{"compound": "a-In-Zn-O (cation ratio In:Zn = 2:1)", "system": "O atom (neighbours Zn at 2.05 Å (which has 4 O), In at 2.06 Å (4 O), In at 2.16 Å (6 O), In at 2.24 Å (5 O)), defect-free, quenched sample 1, 1 eV broadening, energy scale calibrated to ZnO's measured peak", "method": "r2SCAN with a full core hole", "remark": "not checked against measurements; a learned potential made the glass", "peak cross-section of the O K-edge absorption (1st of 3 peaks) [Mb]": 0.73, "peak cross-section of the O K-edge absorption (2nd of 3 peaks) [Mb]": 0.88, "peak cross-section of the O K-edge absorption (3rd of 3 peaks) [Mb]": 0.89}
{"compound": "4H-SiC", "space_group": "P63mc", "system": "As on Si's site next to Sc on Si's site, 4H polytype, charge 0, on the Si site with 4 C at 1.89 to 1.90 Å and the Si site with 4 C at 1.88 to 1.89 Å, atom: Sc with 4 C at 2.10 to 2.17 Å, part of the defect", "method": "PBEsol ΔSCF on r2SCAN geometries", "remark": "such values missed their lab check, which had only other elements", "core-level Sc 2p binding-energy shift (relative to Sc on Si's site at charge -1) [eV]": 0.40}
{"compound": "InGaZnO4", "space_group": "P2/m", "system": "complex formed by a Mg-for-Zn substitution and a W-for-In substitution, Ga and Zn ordered in rows, charge +1, spin 1, on the In site with 6 O at a mean 2.19 Å, about C1 symmetry, nucleus: Mg with 5 O at 1.96 to 2.21 Å, part of the defect, 3.57 Å from the atom with the most spin", "method": "DD-PBE0 on HSE06 geometries", "remark": "sensitive to the k-mesh; the isotropic part lacks core polarization", "isotropic ²⁵Mg hyperfine coupling a [MHz]": -0.46, "axial ²⁵Mg hyperfine coupling b (A∥ = a + 2b) [MHz]": -0.11}
{"compound": "the reaction 2 MoOCl4(g) + 2/3 Si3H8(g) → MoSi2(s) + MoO2Cl2(g) + 3 Cl2(g) + 8/3 H2(g)", "method": "CCSD(T) with measured sublimation enthalpies and rev-vdW-DF2's formation energy of the solid", "reaction enthalpy at 298 K [eV]": 2.64}
{"compound": "non-crystalline In–Ga–Zn oxide with [In]:[Ga]:[Zn] = 2:3:1", "system": "O atom (bonded to 2 In and 1 Ga; 2.56 Å from the defect) at an O vacancy with one H 4.2 Å away (charge -1; as H on metal; the missing O was bonded to 2 In and 2 Ga; the metals nearest to the vacant site are In at 1.6 Å, Zn at 1.8 Å, Ga at 1.9 Å, Ga at 3.1 Å and Ga at 3.6 Å)", "method": "LAK on r2SCAN geometries", "remark": "such values missed their lab check; a learned potential made the glass; it may ionize in a larger cell; metals trap two of the electrons, and in HSE06 such forms are almost never as stable as charge +1", "quadrupole coupling C_Q of ¹⁷O [MHz]": 4.58}
{"compound": "a single Au adatom on Nb(110)", "method": "r2SCAN+rVV10", "distance to the nearest Nb atom (at the easiest hop's saddle) [Å]": 2.65, "height above the clean surface's outermost atom (at the easiest hop's saddle) [Å]": 2.12, "Bader charge (at the easiest hop's saddle) [e]": -0.73, "magnitude of its Hirshfeld spin moment (at the easiest hop's saddle) [μB]": 0.00}
{"compound": "a shorted capacitor of wurtzite Ga0.67Sc0.33N (0001) between Al-ended RhAl(001) electrodes", "system": "8 cation planes thick, ordered alloy with zigzag chains of the rarer cation, CsCl-type RhAl strained to fit the film, abrupt single-domain model", "method": "PBEsol on r2SCAN+rVV10 geometries", "remark": "the same calculation in HSE06 missed its lab check", "electron barrier (interface that the polarization points away from) [eV]": 0.47, "electron barrier (interface that the polarization points toward) [eV]": 1.59, "hole barrier (interface that the polarization points away from) [eV]": 2.59, "hole barrier (interface that the polarization points toward) [eV]": 1.46}
{"compound": "BH2OC(CH3)(CHC(CH3)(O)) adsorbate on Rh(100)", "method": "detailed balance with unit sticking on rev-vdW-DF2", "remark": "this method missed its lab check on binding energies; a lower, chelated state may have been missed; some starts fell apart, so it may be short-lived", "log10 of the desorption rate constant in s⁻¹ (200 °C)": -5.1, "log10 of the desorption rate constant in s⁻¹ (300 °C)": -1.0, "log10 of the desorption rate constant in s⁻¹ (400 °C)": 1.9}
{"compound": "tellurium-doped Si3Ge (P-4m2) containing 3.8×10²⁰ cm⁻³ of substitutional Te_Ge (3.12% of that sublattice)", "system": "ordered alloy, periodic array of neutral dopants, at the undoped r2SCAN lattice, no spin-orbit coupling", "method": "LAK on r2SCAN geometries", "remark": "the same calculation in HSE06 missed its lab check", "optical effective mass along c (undoped host with as many electrons in rigid bands) [m_e]": 0.439, "optical effective mass perpendicular to c (undoped host with as many electrons in rigid bands) [m_e]": 0.465}
{"compound": "non-crystalline In–Ga–Zn oxide with [In]:[Ga]:[Zn] = 5:1:3", "system": "O atom (bonded to 2 In and 2 Zn; 2.98 Å from the defect) at an O vacancy (charge 0; the missing O was bonded to 3 In and 1 Zn; nearest metals Zn at 1.7 Å, In at 2.0 Å, In at 2.2 Å, In at 2.8 Å and Zn at 3.0 Å)", "method": "r²SCAN", "remark": "not checked against measurements; a learned potential made the glass; it may ionize in a larger cell; with the core hole its sign may differ", "initial-state O 1s binding-energy shift (relative to its element's mean in the defect-free film) [eV]": -0.41, "initial-state O 1s binding-energy shift (relative to the same atom without the defect) [eV]": 0.04}
{"compound": "the reaction CH2C(CH2)NH* → CH2C(CH2)N* + H* on Hf/N-terminated HfN(100)", "method": "optB88-vdW//rev-vdW-DF2", "remark": "not checked against measurements", "reaction energy (each species adsorbed separately) [eV]": 0.06}
{"compound": "diamond cubic Si", "system": "complex formed by As on a lattice site and S on a lattice site, charge 0, spin 1/2, about Cs symmetry, nucleus: S with 3 Si at 2.28 to 2.31 Å, part of the defect, 2.3 Å from the atom with the most spin", "method": "PBEsol on HSE06 geometries", "remark": "the cell is far too small for this state", "quadrupole coupling eQVzz/h of ³³S [MHz]": 27.2, "net spin on the atom (in its Voronoi cell) [electrons]": 0.029}
{"compound": "a 4-layer stack of GaS in AbbA CaaC AbbA BaaB stacking", "system": "sites lettered from the bottom, anions in capitals", "method": "rev-vdW-DF2", "remark": "not checked against measurements", "valence band maximum relative to the vacuum above [eV]": -5.929, "conduction band minimum relative to the vacuum above [eV]": -4.176}
{"compound": "Zr on Ti's site in amorphous TiB2", "system": "mean over sites", "method": "r²SCAN", "remark": "not checked against measurements; a learned potential made the glass", "substitution energy (against bulk Zr and bulk Ti) [eV]": 0.44}
{"compound": "interstitial F at the metastable form of the coincidence interface of Si-terminated NiSi2(111) with N-terminated TiN(111)", "system": "one solute atom per 0.88 nm², matched at 7:12 surface cells, rotated by 10.9°, TiN strained by -2.8% and -2.8%", "method": "PBEsol", "remark": "not checked against measurements; an idealized interface, with no sites tried inside the TiN; the clean interface may be only metastable", "segregation energy from an interstitial site in bulk NiSi2 (negative if bound) (most stable site) [eV]": -1.60}
{"compound": "fourth intermediate in the aqueous cleavage of the Hf-O bond of Hf(OH)3-OHf(OH)3 (a cluster model of HfO2) by H3PO4", "system": "no further explicit waters, etchant at 1 mol/L, a path on which the metal first binds the new group; at this point: with the bond whole and a new group other than water on the metal", "method": "ωB97M-V/SMD//B3LYP-D4", "Hf-O Wiberg bond order (bond to the leaving group)": 0.54, "intrinsic atomic orbital charge on the central Hf [e]": 1.83, "intrinsic atomic orbital charge on the leaving O [e]": -0.79}